tetragonal Sr₂CdSe₂F₂ in #115 / PET-MAD-S 1.6 (machine-learned potential) / formation energy per atom: -2.73 eV/atom
orthorhombic Rb₂PdCl₃Br in #38 / DFT (PBEsol) / formation energy per atom: -1.41 eV/atom
tetragonal BaCaSb₂N₂ in #115 / PET-MAD-S 1.6 (machine-learned potential) / formation energy per atom: -0.37 eV/atom
TaSi4GeC4 in Cm / PET-OMat-S (machine-learned potential) / formation energy per atom: 0.12 eV/atom
La3AuIn2 in P4/mmm / r2SCAN+D3(BJ)-ATM / formation energy per atom: -0.70 eV/atom
rhombohedral In₄BAs₄Sb in #160 / PET-OMat-S (machine-learned potential) / formation energy per atom: 0.08 eV/atom
HfZrCrMo3 in R3m / r2SCAN meta-GGA / formation energy per atom: -0.07 eV/atom
orthorhombic Mg₃MnFe₂Pt₆ in #65 / r2SCAN+rVV10 (remark: not the ground state) / formation energy per atom: -0.64 eV/atom